Calculated properties

RPBE run on Pt₃Pd₃GeSi₂ (space group P6̄) finished: electronic density of states near the Fermi level (within about 0.2 eV) = 0.186 states/eV per atom
WC run on ScNiO3 (space group P4mm), at 3 GPa finished: electronic density of states near the Fermi level (within about 0.2 eV) = 0.278 states/eV per atom
PET-OMat-S (machine-learned potential) run on NiCo₃Sb₃As₅ (space group Pm) finished: G_H = 47.49 GPa, VRH-averaged elastic modulus E = 124.3 GPa
SevenNet-0 (machine-learned potential) run on cesium trichlorocuprate(II) (space group C222₁), (001) plane strained biaxially by -1% finished: elastic strain energy = 0.492 meV/atom, mean in-plane stress (negative in compression) = -0.278 GPa